Simulation summary

Sn₂SiS₂Se₄ (space group P3m1), at 2 GPa by MS2 → theoretical smallest direct gap 1.053 eV
LiCuIn2TeSe3 (space group Cm) by r²SCAN → V/N 27 Å³/atom
NaAcSbH (space group P6̄m2), +2% uniaxial strain along [0001] by rVV10 → E_strained − E_unstrained 2.153 meV/atom, uniaxial stress σ (positive in tension) 1.433 GPa
ZrRh₂Ga (space group Immm) by AM05 → density of states within about 0.4 eV of the Fermi energy 0.326 states/eV per atom